DFT results

Calculations on K on Mo's site in 2H-MoTe2 [P63/mmc] with r²SCAN+rVV10 (remark: this charge state isn't settled) yield a distance from the K atom to its nearest neighbour, Te (charge -3) of 2.99 Å and a displacement of the K atom from the lattice site (charge -3) of 0.07 Å.